Simulation summary

Ni₄Zn₃Al in I4/mmm, at 5 GPa by HSE06 => lowest optical phonon at the zone centre (negative if imaginary) 166.8 cm⁻¹
MgTa₂C in P6₃/mmc by r2SCAN-L => density of states within about 0.2 eV of the Fermi level 0.349 states/eV per atom
WAlS₄ in Cmmm by PBEsol (remark: without LO-TO splitting) => highest zone-center phonon 437 cm-1
Mn₂As₅P₃ in P1 by r2SCAN+rVV10 => hole mass (harmonic mean over directions) 1.277 m_e, energy of mixing from MnP4 and MnAs4 in the P-1 structure 47.40 meV/atom
SrY₂P in R3̄m, on the lattice of CaY2P by PBEsol => density of states within about 0.2 eV of the Fermi level 1.003 states/eV per atom, mean Fermi velocity 2.273 10⁵ m/s, Drude plasma energy (mean over directions) 2.483 eV, Drude plasma energy (in the basal plane) 2.730 eV, Drude plasma energy (along c) 1.897 eV, resistivity times mean free path, ρλ (mean over directions) 22.09 10⁻¹⁶ Ω m²
Nb₂Ru in P3̄m1 by optB88-vdW => lowest optical phonon at the zone centre (negative if imaginary) 151.7 cm⁻¹
Sr₂AuSb in Fm3̄m by PBEsol => formation energy -0.91 eV/atom
Ba₆HfO₈ in Fm3̄m by DSH+SOC => calculated band gap 5.16 eV
Zr₂N₂O in I4/mmm by r2SCAN+D3(BJ)-ATM => mean electronic relative permittivity 5.294, long-wavelength refractive index (mean over directions) 2.301, birefringence (extraordinary less ordinary index) -0.377
Ni₃Pb in P6₃/mmc by HSE06 => density of states within about 0.2 eV of the Fermi level 0.343 states/eV per atom, shear modulus (Hill average) 59.15 GPa, Young's modulus (Hill average) 158.0 GPa, elastic constant C11 249.8 GPa, elastic constant C12 113.8 GPa, elastic constant C13 111.0 GPa
ScZr₄Al in Cmmm by HSE06 => volume 22.3 Å³/atom
Cs2ThAu2Te4 in C2/m by PBEsol (remark: without LO-TO splitting) => highest zone-center phonon 156 cm-1
Rb₃Cr₃Te₅S in Cm by PET-OMat-S (machine-learned potential) => transverse speed of sound in a polycrystal 1.894 km/s, elastic Debye temperature 202.6 K
InAl₂BAs₄ in Amm2, on the lattice of InAl2BP4 by HISS+SOC => calculated band gap 0.92 eV
ZrTaFe2 in P4/mmm, on the lattice of ZrTaRu2 by PBEsol => calculated band gap 0.00 eV
LaNiO2 in P4/mmm, -2.4% biaxial strain in the (001) plane, other dimensions held by PBEsol+DMFT => largest lasting moment of a d shell in the paramagnet 0.655 μB, largest instantaneous moment of a d shell 1.080 μB, mass enhancement of the quasiparticles 6.394
Sc3Zn4Si2 in P-62m by TM (remark: doubtful: it includes the strain energy of another functional's geometry) => formation energy -0.62 eV/atom
PtPdNi₂Si₂ in P4mm, +1.6% uniaxial strain along [001], other dimensions held by HSE06 => density of states within about 0.2 eV of the Fermi level 0.109 states/eV per atom, energy relative to the unstrained cell 3.630 meV/atom, uniaxial stress, positive in tension 5.834 GPa
WMo₃SSe₇ in P3m1 by rVV10 (remark: without LO-TO splitting) => highest zone-center phonon 407 cm-1
Au₄Ga₃ in I4/mmm by PBEsol => formation energy -0.18 eV/atom
In₅NP₂As₂ in R3m, at 2 GPa by r²SCAN => change in volume -2.709 %
Ag₂CdGeSe₃S in Cm by LDA (remark: doubtful: it includes the strain energy of another functional's geometry) => energy of mixing from Ag2CdGeS4 and Ag2CdGeSe4 in the I-42m structure 1.619 meV/atom
Mg₃ZnO₄ in Cmmm, -2% biaxial strain in the (001) plane by rigid-ion Morse (force field) => volume 9.2 Å³/atom
TaRh₂ in Cmmm, -0.8% biaxial strain in the (001) plane by HSE06 => density of states within about 0.2 eV of the Fermi level 0.322 states/eV per atom, energy relative to the unstrained cell 2.629 meV/atom, mean in-plane stress, positive in tension -3.557 GPa
Pb₈SSe₆Te in Cmmm by PBEsol => formation energy -0.52 eV/atom
orthorhombic OsB₂ in Pmmn, at 3 GPa by rMS-RPBEl => density of states within about 0.2 eV of the Fermi level 0.198 states/eV per atom
Ag₂Sb in C2/c by PBEsol => lowest optical phonon at the zone centre (negative if imaginary) 31.13 cm⁻¹, electron-phonon coupling constant λ 1.128, electrons' mean free path at 300 K 3.248 nm
Zr6CuIn in Pm-3 by r²SCAN => formation energy -0.14 eV/atom
Na₂ScO₆Br in R3̄ by SOGGA => electron effective mass 0.97 m_e
Au₂ZnGeSe₄ in I4̄ by r²SCAN => calculated band gap 0.00 eV
MgCdZn₄Te₆ in P3m1 by r²SCAN => calculated band gap 1.47 eV
Ti₆Zn₂C in P6̄2m by r²SCAN => volume 14.7 Å³/atom